[r2SCAN+rVV10] gaseous butanol (BuOH), C atom (bonded to 3 H and C), isolated molecular species: C-H bond distance = 1.09 Å, C–C bond length = 1.52 Å